DFT results

CaSb₂ZrO₆ in No. 146 was studied in HSE06, where its theoretical band gap equals 4.47 eV.